Simulation summary

At the optB88-vdW//rev-vdW-DF2 level, Ru(C6H6)(tmm) adsorbed on Ru(0001) precovered with 3.1 tmm per nm² (1.59 nm² cell, tmm: trimethylenemethane) (remark: the same calculation in rev-vdW-DF2 missed its lab check on clean surfaces; it binds differently on the clean surface) shows a change in adsorbate binding energy from the clean surface (positive = weakened, negative = strengthened) of 0.92 eV.
According to optB88-vdW//rev-vdW-DF2, adsorbed MoO2I2 on Mo(110) with preadsorbed I at 5.3 atoms/nm² (1.12 nm² of surface per periodic cell) (remark: the same calculation in rev-vdW-DF2 missed its lab check on clean surfaces; the layer rearranges into a higher form than its reference, and a lower one may exist; it may split as it lands) has a change in adsorbate binding energy from the clean surface (positive = weakened, negative = strengthened) of 2.98 eV.
According to r²SCAN+rVV10//rev-vdW-DF2, NH3* on hfac-precovered Rh(211) (1.7 hfac/nm²) (1.78 nm² cell, hfac: hexafluoroacetylacetonate) (remark: the same calculation in rev-vdW-DF2 missed its lab check on clean surfaces; the layer has a lower arrangement that the search missed; the search may have missed a lower arrangement of the layer; the slab's lower magnetic state isn't used; the clean surface's cell may differ in width) has a change in adsorbate binding energy from the clean surface (positive = weakened, negative = strengthened) of -0.45 eV.